{"formula": "tetragonal Y₃Bi₂As", "sg": "I4/mmm, No. 139", "xc": "r2SCAN+rVV10", "DOS at E_F with SOC [per eV per atom]": 0.13}
{"formula": "orthorhombic Mg₂Pt₃Al₅", "sg": "Cmc2₁, No. 36", "xc": "r²SCAN", "DOS at E_F with SOC [per eV per atom]": 0.31, "cohesive energy per atom with spin-orbit coupling (SOC) [eV/atom]": 4.48}
{"formula": "tetragonal BaAg₂BiSb", "sg": "P4/nmm, No. 129", "xc": "r2SCAN+rVV10", "DOS at E_F with SOC [per eV per atom]": 0.31}
{"formula": "tetragonal La₂MnIr₃Ge₄", "sg": "P4̄m2, No. 115", "xc": "r²SCAN", "DOS at E_F with SOC [per eV per atom]": 0.56}